First-principles data

## Ru4GeSi3 in R3, no. 146
HSE06@PBE results
remark: doubtful: the step to a band edge, which was taken from another method's bands, may not hold here
calculated E_gap: 0.28 eV